crystal  symmetry  case  functional  mean distance to the nearest neighbour [Å]  mean distance from the Mo site to its 12 nearest neighbours [Å]
MoCo2  I41/amd  on the lattice of TaCo2  GGA-PBEsol  2.544  2.609